DFT results

## XeF2/a-HfO2 with 6.7 surface OH groups per nm², coverage 0.84 per nm², reacted: split into Xe (unbound) and 2 × F (on Hf), 2 Xe-F bonds opened
r²SCAN+rVV10 results
remark: not checked against measurements; one small patch, and a learned potential made the glass; other products may be lower
ΔE_ads, reactive, from the gas phase (exothermic < 0): -3.09 eV

## atomic N adsorbed on Si0.5Ge0.5(100)-(2×1), with one H on each dimer atom, coverage 0.82 per nm², reacted: NH (with H from the surface, on Si)
r²SCAN+rVV10 results
remark: not checked against measurements; one random arrangement of the alloy; other products may be lower
ΔE_ads, reactive, from the gas phase (exothermic < 0): -4.59 eV

## ZnEt2 adsorbed on amorphous Al2O3 with 7.2 OH per nm², coverage 0.45 per nm², reacted: split into ZnC2H5 (on O) and C2H5 (on Al), 1 Zn-C bond opened
r²SCAN+rVV10 results
remark: not checked against measurements; one small patch, and a learned potential made the glass; the surface is metastable, as it has a lower form; other products may be lower
ΔE_ads, reactive, from the gas phase (exothermic < 0): -1.45 eV

## H2O2 adsorbed on bare InP(110), coverage 0.68 per nm², reacted: split into O (on P) and OH2 (on In), 1 O-O and 1 O-H bonds opened and 1 O-H bond formed
rev-vdW-DF2//r²SCAN+rVV10 results
remark: the same calculation in r2SCAN+rVV10 missed its lab check; other products may be lower
ΔE_ads, reactive, from the gas phase (exothermic < 0): -4.05 eV

## H2S adsorbed on bare θ-TaN(0001), ending in Ta, coverage 1.12 per nm², reacted: split into S (on Ta) and 2 × H (on Ta), 2 S-H bonds opened
RPBE results
remark: the same calculation in r2SCAN+rVV10 missed its lab check; the surface is metastable, as it has a lower form; other products may be lower
ΔE_ads, reactive, from the gas phase (exothermic < 0): -5.66 eV

## HCl/AlN(10-10), clean surface, coverage 1.08 per nm², reacted: split into Cl (on Al) and H (on N), 1 Cl-H bond opened
r²SCAN+rVV10 results
remark: not checked against measurements
ΔE_ads, reactive, from the gas phase (exothermic < 0): -3.50 eV

## SiH4 adsorption complex on clean Ni(100), coverage 1.04 per nm², reacted: split into SiH (on Ni) and 3 × H (on Ni), 3 Si-H bonds opened
r²SCAN+rVV10 results
remark: this method missed its lab check
ΔE_ads, reactive, from the gas phase (exothermic < 0): -3.45 eV

## CF on O-precovered Ir(111) (quarter monolayer, fcc hollows, 2×2 periodicity), coverage 0.98 per nm², reacted: split into CO (with O from the surface, on Ir) and F (on Ir), 1 C-F bond opened
rev-vdW-DF2 results
remark: not checked against measurements; other products may be lower
ΔE_ads, reactive, from the gas phase (exothermic < 0): -6.08 eV